formula  space group  case  theory  remark  result
a-Si3N4 slab terminated by NH2 (4.3 nm⁻²) and NH (4.3 nm⁻²)  -  reaction N-H* + Zr(NMe2)4 → N-Zr(NMe2)3* + HNMe2 (Zr(NMe2)4 = tetrakis(dimethylamido)zirconium), in-plane cell area 1.16 nm², pressure of the gas 10 Pa  transition-state theory on rev-vdW-DF2//r2SCAN+rVV10  this method missed its lab check on sticking probabilities; crowded by its periodic images; its edge-sharing tetrahedra may be unusually reactive; one patch of a glass that a learned potential made; the slab has a lower form  Arrhenius activation energy of the surface reaction starting from the adsorbed state at 250 °C 0.26 eV; common logarithm of the forward reaction rate coefficient (per second, from the adsorbed state) at 250 °C 8.0; lg of the reactive collision probability at the surface at 250 °C -4.3
low quartz (silicon dioxide)  -  F–Sn defect pair (F_i–Sn_Si), charge 0, spin 1/2, about C1 symmetry, nucleus: Si with 4 O at 1.59 to 1.68 Å, 1.68 Å from the atom with the most spin  r2SCAN on HSE06 geometries  HSE06, which gave the structure, may spread the hole too far  spin density integrated over the atom's Voronoi cell -0.004 electrons
defect-pyrochlore-type PbTiO3  -  at zero stress  r2SCAN+rVV10  not checked against measurements; functionals give different forms of the perovskite cell; the defect-pyrochlore cell's phonons weren't tested  E − E_perovskite 521.7 meV per formula unit
gaseous SiCl2(NMe2)⁺  -  cation of: dichloro(dimethylamido)silicon  ωB97M-V//ωB97X-D3(BJ)  -  GS spin multiplicity 1
Ti solute at the Σ7(21-30)[0001] STGB in hcp Ru  -  0.61 nm² per solute atom  r2SCAN  not checked against measurements; the host has moments that may be an artifact  segregation energy to the free surface, referenced to a substitutional solute in bulk Ru, without solute migration to another surface site after cleavage (negative favours segregation) -0.65 eV
polar orthorhombic (Pca21) Hf0.25Zr0.75O2 with Ge on 6.25% of the cation sites  -  stress-free, one quasi-random Zr23Hf7Ge2O64 cell, single domain, axis 1 the long one and 3 along the polarization as counted from fluorite  LDA  not checked against measurements  d33 -3.0 pm/V; d31 -2.9 pm/V; d32 -2.6 pm/V; d15 -3.6 pm/V; d24 12.2 pm/V; effective thin-film piezoelectric constant d33,f, clamped in plane, along c -4.79 pm/V
silicon (Si)  #227  ordered substitutional alloy with Sb occupying 1/16 of the Si sites, charge-neutral Si15Sb cell with F-43m symmetry, sheared on the (111) plane in the [11-2] direction, remaining stresses relaxed to zero  r2SCAN  -  volumetric strain at a shear strain of 42% -6.1 %; volumetric strain at a shear strain of 44.2% -6.8 %; volumetric strain at a shear strain of 45.5% -7.3 %; volumetric strain at a shear strain of 47.2% -7.9 %; volumetric strain at a shear strain of 49% -8.6 %
SiH2F2* dissociation to SiHF2* + H* at the (110) surface of molybdenum  -  -  RPBE//rev-vdW-DF2  it probably has a faster way to split  activation barrier relative to the adsorbed reactant 0.04 eV; transition-state energy relative to the gas-phase reactant -1.39 eV
the gas-phase dissociation ZnMe(NEt2) → ZnMe + NEt2  -  -  ωB97M-V//ωB97X-D3(BJ)  not checked against measurements  energy required to break the bond at T = 0 K 3.06 eV
hexagonal gallium(III) nitride  -  N interstitial (N_i), charge +1, spin 1, about Cs symmetry, nucleus: Ga with 4 N at 1.96 Å, 2.91 Å from the atom with the most spin  r2SCAN on HSE06 geometries  -  e²qQ/h for ⁶⁹Ga 2.35 MHz; spin density integrated over the atom's Voronoi cell 0.001 electrons
elementary step cyclo[CH2CH2CH2CH2CH]_ads → cyclo[CH2CH2CH2CHCH]_ads + H_ads at the Si-terminated Mo3Si(110) surface  -  -  harmonic transition-state theory on RPBE//rev-vdW-DF2  -  log10 k_fwd (s⁻¹) at 200 °C 1.4; log10 k_fwd (s⁻¹) at 300 °C 3.4; log10 k_fwd (s⁻¹) at 400 °C 4.8; log10(k_rev/s⁻¹) at 300 °C, per site at unit coverages 10.2
diamond-cubic germanium  -  C–vacancy pair (V_Ge–C_Ge), spin state with total moment 1 μB for defect charge -1 and 2 μB for defect charge -2  HSE06  the spin is unsure; depends on the cell's size; such values missed their lab check  structural relaxation energy of the q = -1 state from the atomic positions of the q = -2 state 0.07 eV; Huang–Rhys S of the final charge state -1 after a vertical transition at the geometry of charge state -2 7.5; effective phonon frequency ħΩ for charge state -1 in the -1/-2 configuration coordinate diagram 9 meV; structural relaxation energy of the q = -2 state from the atomic positions of the q = -1 state 0.10 eV; Huang–Rhys S of the final charge state -2 after a vertical transition at the geometry of charge state -1 11; effective phonon frequency ħΩ for charge state -2 in the -1/-2 configuration coordinate diagram 9 meV
the aqueous oxidation of the Ge-Si bond of GeH2(SiH3)-SiH3 (a cluster model of SiGe) by Cl2  -  3 further explicit waters, etchant at 1 mol/L, one-step oxidation  ωB97M-V/C-PCM//B3LYP-D4  this method missed its lab check; the change with temperature is unreliable; ωB97M-V's barriers for Ge and SiGe are far above those from measured etch rates  base-10 logarithm of the per-bond Eyring rate in s⁻¹ at 80 °C and an etchant concentration of 1 mol L⁻¹ -5.1
Gd-doped wurtzite GaN with Gd on 41.7% of cation sites  -  fully relaxed, one Ga28Gd20N48 SQS, lowest unconstrained polarization switching pathway found for 48 f.u.  r2SCAN+rVV10  4f levels left out  V_TS per cation 28.58 Å^3; saddle-point c/a ratio 1.541; calculated VBM–CBM gap (at the transition state) 1.81 eV
Al(C2H5)I2* dissociation into AlI2* and C2H5* on the Al-terminated θ-CuAl2(001) surface  -  -  harmonic transition-state theory on r2SCAN+rVV10//rev-vdW-DF2  the same calculation in rev-vdW-DF2 missed its lab check on barriers  log10 k_fwd (s⁻¹) at 200 °C 6.5; log10 k_fwd (s⁻¹) at 300 °C 7.5; log10 k_fwd (s⁻¹) at 400 °C 8.1; log10(k_rev/s⁻¹) at 300 °C, per site at unit coverages 8.0; common logarithm of the reaction probability per molecule striking the surface from the gas at 300 °C 0.0
tungstic oxide (WO3)  #14  Cu interstitial (Cu_i)  DD-RSH-CAM  a lower state may be missing; this method missed its lab check on levels  zero-phonon line energy E_ZPL for capture of an electron by the defect with charge +3 2.72 eV; relaxation energy for electron capture in charge state +3 1.37 eV; luminescence band maximum for radiative capture of an electron by the defect with charge +3 1.36 eV; 300 K emission peak width (FWHM) for capture of a CBM electron by the +3 charge state 0.83 eV